1. a-SiO$_{2}$ slab with 4.1 surface OH per nm², reaction O-[C4H12NSi]* + HfCpCl3 → O-Hf(C5H5)Cl2* + [C4H12NSi]Cl (HfCpCl3 = trichloro(cyclopentadienyl)hafnium) at a full inhibitor layer of bis(dimethylamino)dimethylsilane (bound by SiMe2(NMe2)2 + H* → SiC4H12N* + C2H7N; 2.1 per nm²), less one molecule per cell,, in-plane cell area 1.45 nm²: rev-vdW-DF2//r²SCAN+rVV10 (remark: not checked against measurements; one patch of a glass that a learned potential made; the reference layer relaxed to a lower form; the slab has a lower form) transition-state energy (relative to the separated reactants) 1.13 eV, activation barrier (from the adsorbed state) 1.79 eV, reaction energy (from the separated reactants to the adsorbed products) 0.13 eV, reaction energy (from the separated reactants to the separated products) 0.33 eV
2. otherwise H-passivated Si(001)-2×1 surface, reaction Ge2H6(g) → GeH3* + GeH3* (dissociative adsorption; GeH3 goes to the Si atom and GeH3 to the P atom) at the two atoms of one dimer (bare Si and bare P), in-plane supercell area 2.36 nm²: r²SCAN+rVV10 (remark: not checked against measurements) adsorption energy before reaction (negative if bound) -0.41 eV, reaction energy (from the separated reactants to the product) -0.79 eV
3. amorphous In-Ga-Zn oxide (In:Ga:Zn = 2:1:2), O atom (bonded to 2 In and 2 Zn; 3.07 Å from the defect) at an O vacancy holding one H (charge +1; as H on metal; the missing O was bonded to 2 Ga and 1 Zn; nearest metals Ga at 1.8 Å, Zn at 2.1 Å, Ga at 2.3 Å, Zn at 2.9 Å and In at 3.2 Å): DFT-r2SCAN (remark: such values missed their lab check; a learned potential made the glass) quadrupole coupling C_Q of ¹⁷O -3.11 MHz, field-gradient asymmetry η 0.45
4. iridium (Ir) (Fm-3m), free-standing (100) nanofilm (thickness 0.77 nm), 4 atomic layers thick, top surface covered by an ordered nitrogen overlayer at 6.7 atoms nm⁻²: DFT-r2SCAN (remark: this method missed its lab check on elements' work functions) work function (mean of the top and bottom faces) 5.46 eV
5. polar orthorhombic ZrO$_{2}$ whose cation sites are 3.12% Y and 3.12% Sc, with 1.56% of the O sites vacant to compensate, unstressed, one Zr$_{30}$YScO$_{63}$ SQS, uniform polarization inversion, SA-type oxygen displacement across the cation planes, Pbcm structure on the path: DFT-r2SCAN (remark: the same calculation in r2SCAN+rVV10 missed its lab check; real films switch at far lower fields) intrinsic coercive field from the path's steepest slope (forward) 15.5 MV/cm, intrinsic coercive field from the path's steepest slope (backward) 15.1 MV/cm
6. interstitial H in the near-interface region of the Al$_{2}$SiO$_{5}$/GaN(0001) system, 5.1 Å into the GaN from interface 2, the N face, (000-1), of GaN against Al2SiO5, bonded to 1 Ga + 1 N at charge +1, bonded to 3 Ga at charge -1: TASK (remark: one site in one model; one charge is only metastable; the same calculation in HSE06 missed its lab check) transition level above valence band of GaN (+1/0) 3.30 eV
7. TiN(111), with a full layer of O in the places of the next N, after adsorbing 9.7 Cl per nm², removal of one surface atom as Ti(g), 0.93 nm² cell: RPBE//r²SCAN+rVV10 (remark: not checked against measurements; a rebuilt layer, which a real surface needn't reach; an upper bound) removal energy (at the easiest site found, with any ligands taken from the surface) 11.78 eV
8. polar orthorhombic Hf$_{0.5}$Zr$_{0.5}$O$_{2}$ whose cation sites are 3.12% Al and 3.12% Ga, with 1.56% of the O sites vacant to compensate, fully relaxed, one Hf$_{15}$Zr$_{15}$AlGaO$_{63}$ SQS, uniform switching through the tetragonal P4_2/nmc structure: HSE06 on r²SCAN+rVV10 geometries (remark: the tetragonal structure is distorted) theoretical band gap (at the transition state) 5.1 eV
9. the gas-phase reaction In(Me-amd)3 → In(Me-amd)2 + Me-amd, Me-amd: N,N'-dimethylacetamidinato: ωB97M-V//PBE0-D3(BJ) (remark: not checked against measurements) bond dissociation enthalpy at 298 K 326.6 kJ/mol, Gibbs energy of reaction at 298 K and 1 bar 267 kJ/mol, Gibbs energy of reaction at 500 K and 1 bar 224 kJ/mol, Gibbs energy of reaction at 700 K and 1 bar 181 kJ/mol
10. a-InGaZnO (In:Ga:Zn = 4:1:1), In atom (bonded to 4 O; 2.87 Å from the defect) at an O vacancy holding one H (charge -1; as H on metal; the missing O was bonded to 3 In and 1 Ga; nearest metals In at 2.2 Å, In at 2.2 Å, Ga at 2.6 Å, In at 2.9 Å and In at 3.0 Å): DFT-r2SCAN (remark: not checked against measurements; a learned potential made the glass; metals trap two of the electrons, and in HSE06 such forms are almost never as stable as charge +1; includes a lasting rearrangement of the glass; without the cell's charged background, about 0.2 eV higher per unit of positive charge; with the core hole its sign may differ) initial-state In 1s binding-energy shift (relative to its element's mean in the defect-free film) 0.66 eV, initial-state In 1s binding-energy shift (relative to the same atom without the defect) 0.21 eV
11. CCHCHC adsorbed on Ru(0001) precovered with 2.0 CN per nm², 1.02 nm² cell: optB88-vdW//rev-vdW-DF2 (remark: the same calculation in rev-vdW-DF2 missed its lab check on clean surfaces) formation energy (against CH4(g) and H2(g)) 3.66 eV, change in adsorption energy from the clean surface (positive if weaker) 0.11 eV
12. HfO$_{2}$/InP(001) stack (In-terminated substrate), model's 2 In atoms bonded to four O and one P in the InP in a stack: PBEsol on HSE06 geometries (remark: atoms' shifts narrowly missed their lab check; one small model of the interface) mean initial-state In 3d binding-energy shift (relative to the mean line inside the InP) -0.50 eV, lowest initial-state In 3d binding-energy shift (relative to the mean line inside the InP) -0.63 eV, highest initial-state In 3d binding-energy shift (relative to the mean line inside the InP) -0.37 eV